DFT results

crystal  case  method  remark  Arrhenius Ea of the reaction from the adsorbed state at 250 °C [eV]  lg(k/s⁻¹) for the reaction starting from the adsorbed state, 250 °C  log10 kr (reverse reaction, kr in s⁻¹) at 250 °C  log10 of the reaction probability per surface collision at 250 °C
a-SiO2 with a surface OH coverage of 4.1 per nm²  reaction OH* + PhPO3H2 → C6H6O3P* + H2O (PhPO3H2 = phenylphosphonic acid), 1.45 nm² cell, gas at 10 Pa  transition-state theory on optB88-vdW//r2SCAN+rVV10  r2SCAN+rVV10 missed its lab check on sticking probabilities; one patch of a glass that a learned potential made; the slab has a lower form  0.84  4.3  7.2  0.0